Simulation summary

Compound & Space group & Case & Functional & Remark & Result \\
\hline
K$_{2}$CuNbS$_{4}$ (potassium copper niobium sulfide) & No. 70 & - & r2SCAN+rVV10 & - & shear modulus 12 GPa; Young's modulus 31 GPa \\
Cu$_{2}$FeSnSe$_{4}$ (CFTSe) & No. 121 & - & Boltzmann equation in r2SCAN & without scattering by spins & ratio of the lattice thermal conductivity in r2SCAN at 300 K in the best direction to that in the worst 1.07; lattice thermal conductivity in r2SCAN at 300 K in the worst direction 6.22 W/(m K); mean lattice thermal conductivity at 300 K by the Boltzmann equation in r2SCAN 6.52 W/(m K) \\
Cu$_{2}$SiS$_{3}$ & No. 36 & - & B3LYP & - & volume 18.8 Å³ per atom \\
Tl2Mn3Te6 & C2/m & - & DFT (r2SCAN) & - & formation energy -0.42 eV per atom \\
PbVO3 & P4mm & - & r2SCAN+U & - & bulk modulus 65 GPa \\
Bi$_{12}$ScO$_{20}$ (bismuth scandium oxide) & No. 197 & - & DFT (r2SCAN) & - & formation energy -1.42 eV per atom \\
Zr$_{3}$GeC & No. 63 & (130)-oriented surface & DFT (r2SCAN) & - & surface energy 1.73 J/m² \\
CuAu-ordered InGaSb$_{2}$ & - & - & DFT (r2SCAN) & - & magnetic moment 0.00 μB per atom \\
CaMg$_{2}$N$_{2}$ (calcium magnesium nitride) & No. 164 & - & hybrid DFT (HSE06) & - & magnetic moment 0.00 μB per atom \\
AgCdAlTe$_{3}$ (silver cadmium aluminum telluride) & No. 8 & - & r2SCAN+rVV10 & - & bulk modulus 47 GPa \\
Heusler Ni$_{2}$HfAl & - & - & the Boltzmann equation for a metal (r2SCAN, scaled by Ziman's formula, with PBEsol's spin-orbit correction) & - & phonon-limited resistivity at 77 K by Ziman's formula in r2SCAN, with any correction for spin-orbit coupling 7.38 μΩ cm \\
intermetallic CaAgSn & No. 187 & - & DFT (r2SCAN) & - & magnetic moment 0.00 μB per atom \\